Computed values

* MnFe2Ni3 (space group P4/nmm), (100) surface, 10.4 Å film: GGA-PBEsol mean nearest-neighbour (NN) spacing 2.448 Å, slab thickness between the outermost nuclei 9.197 Å, separation of the closest pair of atoms 2.415 Å
* CoPd₃Ni₄ (100) surface (space group I4/mmm, No. 139), film thickness 3.7 Å: r²SCAN mean nearest-neighbour (NN) spacing 2.429 Å, slab thickness between the outermost nuclei 2.692 Å, separation of the closest pair of atoms 2.344 Å
* beta-NaFeO2-type lithium indium disulfide (100) surface, film thickness 3.4 Å: HSE06 mean nearest-neighbour (NN) spacing 2.338 Å, slab thickness between the outermost nuclei 1.857 Å, separation of the closest pair of atoms 2.314 Å
* Heusler HfPd₂Al (110) surface (space group Fm3̄m, No. 225), film thickness 6.7 Å: r²SCAN mean nearest-neighbour (NN) spacing 2.683 Å, slab thickness between the outermost nuclei 4.565 Å, separation of the closest pair of atoms 2.645 Å
* KTlCl₄ (001) surface (space group I4₁/a, No. 88), film thickness 15.1 Å: HSE06 mean nearest-neighbour (NN) spacing 2.571 Å, slab thickness between the outermost nuclei 14.45 Å, separation of the closest pair of atoms 2.427 Å
* zirconium boride, (10-11) film, ~13 Å thick, outermost Zr replaced by Ta: GGA-PBEsol mean nearest-neighbour (NN) spacing 2.010 Å, thickness between the outermost atoms 11.26 Å, dNN between a substituted site and the rest of the film 2.340 Å
* MgPtIn, (110) film, ~11 Å thick, outermost In replaced by Ga: GGA-PBEsol mean nearest-neighbour (NN) spacing 2.602 Å, thickness between the outermost atoms 8.685 Å, dNN between a substituted site and the rest of the film 2.486 Å
* AlB2-type chromium diboride (101̄1) surface (space group P6/mmm, No. 191), film thickness 5.8 Å: GGA-PBEsol mean nearest-neighbour (NN) spacing 1.831 Å, slab thickness between the outermost nuclei 4.387 Å, separation of the closest pair of atoms 1.659 Å